one Nb atom on free-standing pristine monolayer 1H-MoSe2; r²SCAN+rVV10 (remark: this method missed its lab check); penetration transition-state energy vs. free atom -1.51 eV; energy relative to bulk Nb at the transition state for passing through 5.26 eV